DFT results

DFT (r2SCAN) run on Ba2CaCu2ZnO6 in P4/mmm finished: rms displacement at 298 K (Ba, c) = 0.082 Å, rms displacement at 298 K (Ba, perpendicular to c) = 0.083 Å, rms displacement at 298 K (Ca, c) = 0.081 Å, rms displacement at 298 K (Ca, perpendicular to c) = 0.077 Å, rms displacement at 298 K (Cu, c) = 0.088 Å, rms displacement at 298 K (Cu, perpendicular to c) = 0.061 Å
DFT (r2SCAN) run on Sr2LaIrO6 in R-3 finished: rms displacement at 298 K (Sr, c) = 0.113 Å, rms displacement at 298 K (Sr, perpendicular to c) = 0.096 Å, rms displacement at 298 K (La, c) = 0.078 Å, rms displacement at 298 K (La, perpendicular to c) = 0.072 Å, rms displacement at 298 K (Ir, c) = 0.062 Å, rms displacement at 298 K (Ir, perpendicular to c) = 0.058 Å
r2SCAN+U run on ZnCoTi(PO4)3 in R3c finished: rms displacement at 298 K (P, c) = 0.078 Å, rms displacement at 298 K (P, perpendicular to c) = 0.067 Å, rms displacement at 298 K (O, c) = 0.103 Å, rms displacement at 298 K (O, perpendicular to c) = 0.101 Å
DFT (r2SCAN) run on Mg7Si2O8(OH)6 phase A finished: rms displacement at 298 K (Mg, c) = 0.075 Å, rms displacement at 298 K (Mg, perpendicular to c) = 0.074 Å, rms displacement at 298 K (H, c) = 0.148 Å, rms displacement at 298 K (H, perpendicular to c) = 0.139 Å, rms displacement at 298 K (Si, c) = 0.056 Å, rms displacement at 298 K (Si, perpendicular to c) = 0.062 Å
r2SCAN+rVV10 run on BaMg2Bi2 in P-3m1 finished: rms displacement at 298 K (Ba, c) = 0.111 Å, rms displacement at 298 K (Ba, perpendicular to c) = 0.110 Å, rms displacement at 298 K (Mg, c) = 0.115 Å, rms displacement at 298 K (Mg, perpendicular to c) = 0.120 Å, rms displacement at 298 K (Bi, c) = 0.102 Å, rms displacement at 298 K (Bi, perpendicular to c) = 0.103 Å
DFT (r2SCAN) run on Lu3RuO7 in Amm2 finished: rms displacement at 298 K (O, a) = 0.074 Å, rms displacement at 298 K (O, b) = 0.087 Å, rms displacement at 298 K (O, c) = 0.099 Å
DFT (r2SCAN) run on Mn4Al11 in P-1 finished: rms displacement at 298 K (Mn, a) = 0.066 Å, rms displacement at 298 K (Mn, b) = 0.063 Å, rms displacement at 298 K (Mn, c) = 0.067 Å, rms displacement at 298 K (Al, a) = 0.084 Å, rms displacement at 298 K (Al, b) = 0.082 Å, rms displacement at 298 K (Al, c) = 0.085 Å
r2SCAN+rVV10 run on Hg2OI in C2/c finished: rms displacement at 298 K (Hg, a) = 0.128 Å, rms displacement at 298 K (Hg, b) = 0.153 Å, rms displacement at 298 K (Hg, c) = 0.174 Å, rms displacement at 298 K (O, a) = 0.116 Å, rms displacement at 298 K (O, b) = 0.128 Å, rms displacement at 298 K (O, c) = 0.154 Å
DFT (r2SCAN) run on SrPdPt2O6 in Cmmm finished: rms displacement at 298 K (Pt, a) = 0.048 Å, rms displacement at 298 K (Pt, b) = 0.055 Å, rms displacement at 298 K (Pt, c) = 0.053 Å, rms displacement at 298 K (O, a) = 0.067 Å, rms displacement at 298 K (O, b) = 0.069 Å, rms displacement at 298 K (O, c) = 0.077 Å
r2SCAN+rVV10 run on BaSrTe4 in P4/nbm finished: rms displacement at 298 K (Ba, c) = 0.108 Å, rms displacement at 298 K (Ba, perpendicular to c) = 0.122 Å, rms displacement at 298 K (Sr, c) = 0.111 Å, rms displacement at 298 K (Sr, perpendicular to c) = 0.123 Å, rms displacement at 298 K (Te, c) = 0.126 Å, rms displacement at 298 K (Te, perpendicular to c) = 0.122 Å
r2SCAN+rVV10 run on CsTmZnTe3 in Cmcm finished: rms displacement at 298 K (Cs, a) = 0.144 Å, rms displacement at 298 K (Cs, b) = 0.141 Å, rms displacement at 298 K (Cs, c) = 0.180 Å, rms displacement at 298 K (Tm, a) = 0.101 Å, rms displacement at 298 K (Tm, b) = 0.130 Å, rms displacement at 298 K (Tm, c) = 0.104 Å
DFT (r2SCAN) run on Ba6Re2ON6 in R-3 finished: rms displacement at 298 K (Ba, c) = 0.110 Å, rms displacement at 298 K (Ba, perpendicular to c) = 0.101 Å, rms displacement at 298 K (Re, c) = 0.088 Å, rms displacement at 298 K (Re, perpendicular to c) = 0.077 Å, rms displacement at 298 K (O, c) = 0.117 Å, rms displacement at 298 K (O, perpendicular to c) = 0.111 Å
DFT (r2SCAN) run on C54 titanium digermanide in Fddd finished: rms displacement at 298 K (Ti, a) = 0.063 Å, rms displacement at 298 K (Ti, b) = 0.069 Å, rms displacement at 298 K (Ti, c) = 0.061 Å, rms displacement at 298 K (Ge, a) = 0.077 Å, rms displacement at 298 K (Ge, b) = 0.082 Å, rms displacement at 298 K (Ge, c) = 0.068 Å
DFT (r2SCAN) run on HfTi3O8 in P-1 finished: rms displacement at 298 K (O, a) = 0.073 Å, rms displacement at 298 K (O, b) = 0.077 Å, rms displacement at 298 K (O, c) = 0.078 Å
DFT (r2SCAN) run on Cu3TaTeSe3 in R3m finished: rms displacement at 298 K (Cu, c) = 0.117 Å, rms displacement at 298 K (Cu, perpendicular to c) = 0.121 Å, rms displacement at 298 K (Ta, c) = 0.081 Å, rms displacement at 298 K (Ta, perpendicular to c) = 0.083 Å, rms displacement at 298 K (Te, c) = 0.089 Å, rms displacement at 298 K (Te, perpendicular to c) = 0.107 Å
r2SCAN+U run on ZnV3O8 in Iba2 finished: rms displacement at 298 K (O, a) = 0.097 Å, rms displacement at 298 K (O, b) = 0.094 Å, rms displacement at 298 K (O, c) = 0.104 Å
DFT (r2SCAN) run on Al2GeO5 in Cmcm finished: rms displacement at 298 K (O, a) = 0.077 Å, rms displacement at 298 K (O, b) = 0.066 Å, rms displacement at 298 K (O, c) = 0.073 Å
DFT (r2SCAN) run on Ti2Ru3As2 in R3m finished: rms displacement at 298 K (Ti, c) = 0.064 Å, rms displacement at 298 K (Ti, perpendicular to c) = 0.062 Å, rms displacement at 298 K (Ru, c) = 0.057 Å, rms displacement at 298 K (Ru, perpendicular to c) = 0.056 Å, rms displacement at 298 K (As, c) = 0.067 Å, rms displacement at 298 K (As, perpendicular to c) = 0.063 Å
DFT (r2SCAN) run on Pb2OF2 in P42/nmc finished: rms displacement at 298 K (Pb, c) = 0.107 Å, rms displacement at 298 K (Pb, perpendicular to c) = 0.107 Å, rms displacement at 298 K (O, c) = 0.097 Å, rms displacement at 298 K (O, perpendicular to c) = 0.118 Å, rms displacement at 298 K (F, c) = 0.156 Å, rms displacement at 298 K (F, perpendicular to c) = 0.151 Å
DFT (r2SCAN) run on Na2ZnB6O11 in C2/c finished: rms displacement at 298 K (B, a) = 0.103 Å, rms displacement at 298 K (B, b) = 0.097 Å, rms displacement at 298 K (B, c) = 0.085 Å, rms displacement at 298 K (O, a) = 0.131 Å, rms displacement at 298 K (O, b) = 0.114 Å, rms displacement at 298 K (O, c) = 0.091 Å
DFT (r2SCAN) run on Na2LiIrO4 in P2/m finished: rms displacement at 298 K (Na, a) = 0.099 Å, rms displacement at 298 K (Na, b) = 0.095 Å, rms displacement at 298 K (Na, c) = 0.094 Å, rms displacement at 298 K (Li, a) = 0.107 Å, rms displacement at 298 K (Li, b) = 0.137 Å, rms displacement at 298 K (Li, c) = 0.112 Å
DFT (r2SCAN) run on RbKTl2O2 in Cm finished: rms displacement at 298 K (Tl, a) = 0.138 Å, rms displacement at 298 K (Tl, b) = 0.124 Å, rms displacement at 298 K (Tl, c) = 0.130 Å, rms displacement at 298 K (O, a) = 0.157 Å, rms displacement at 298 K (O, b) = 0.125 Å, rms displacement at 298 K (O, c) = 0.123 Å
DFT (r2SCAN) run on Hf2ZrPd4Sb4 in I-42m finished: rms displacement at 298 K (Sb, c) = 0.075 Å, rms displacement at 298 K (Sb, perpendicular to c) = 0.076 Å
r2SCAN+U run on CuMgCoF6 in C2/c finished: rms displacement at 298 K (Cu, a) = 0.082 Å, rms displacement at 298 K (Cu, b) = 0.083 Å, rms displacement at 298 K (Cu, c) = 0.081 Å, rms displacement at 298 K (Mg, a) = 0.087 Å, rms displacement at 298 K (Mg, b) = 0.082 Å, rms displacement at 298 K (Mg, c) = 0.098 Å
DFT (r2SCAN) run on magnesium monosulfide in R3m finished: rms displacement at 298 K (Mg, c) = 0.114 Å, rms displacement at 298 K (Mg, perpendicular to c) = 0.111 Å, rms displacement at 298 K (S, c) = 0.107 Å, rms displacement at 298 K (S, perpendicular to c) = 0.105 Å
DFT (r2SCAN) run on ZrV2Se4 in Cm finished: rms displacement at 298 K (Zr, a) = 0.081 Å, rms displacement at 298 K (Zr, b) = 0.076 Å, rms displacement at 298 K (Zr, c) = 0.086 Å, rms displacement at 298 K (V, a) = 0.084 Å, rms displacement at 298 K (V, b) = 0.090 Å, rms displacement at 298 K (V, c) = 0.085 Å
DFT (r2SCAN) run on CaAg2ZnF8 in P-1 finished: rms displacement at 298 K (Zn, a) = 0.109 Å, rms displacement at 298 K (Zn, b) = 0.109 Å, rms displacement at 298 K (Zn, c) = 0.094 Å, rms displacement at 298 K (F, a) = 0.163 Å, rms displacement at 298 K (F, b) = 0.162 Å, rms displacement at 298 K (F, c) = 0.121 Å
DFT (r2SCAN) run on CaPd2Si2 in I4/mmm finished: rms displacement at 298 K (Ca, c) = 0.087 Å, rms displacement at 298 K (Ca, perpendicular to c) = 0.088 Å, rms displacement at 298 K (Pd, c) = 0.082 Å, rms displacement at 298 K (Pd, perpendicular to c) = 0.082 Å, rms displacement at 298 K (Si, c) = 0.080 Å, rms displacement at 298 K (Si, perpendicular to c) = 0.081 Å
DFT (r2SCAN) run on rhombohedral NdOF in R-3m finished: rms displacement at 298 K (Nd, c) = 0.065 Å, rms displacement at 298 K (Nd, perpendicular to c) = 0.064 Å, rms displacement at 298 K (O, c) = 0.078 Å, rms displacement at 298 K (O, perpendicular to c) = 0.075 Å, rms displacement at 298 K (F, c) = 0.086 Å, rms displacement at 298 K (F, perpendicular to c) = 0.091 Å
DFT (r2SCAN) run on orthorhombic potassium sulfocyanide finished: rms displacement at 298 K (K, a) = 0.186 Å, rms displacement at 298 K (K, b) = 0.172 Å, rms displacement at 298 K (K, c) = 0.155 Å, rms displacement at 298 K (C, a) = 0.147 Å, rms displacement at 298 K (C, b) = 0.146 Å, rms displacement at 298 K (C, c) = 0.165 Å
r2SCAN+U run on Sc2Ti4O9 in Cc finished: rms displacement at 298 K (Sc, a) = 0.065 Å, rms displacement at 298 K (Sc, b) = 0.065 Å, rms displacement at 298 K (Sc, c) = 0.065 Å, rms displacement at 298 K (Ti, a) = 0.063 Å, rms displacement at 298 K (Ti, b) = 0.063 Å, rms displacement at 298 K (Ti, c) = 0.065 Å
DFT (r2SCAN) run on BaInGaF6 in P3m1 finished: rms displacement at 298 K (F, c) = 0.146 Å, rms displacement at 298 K (F, perpendicular to c) = 0.136 Å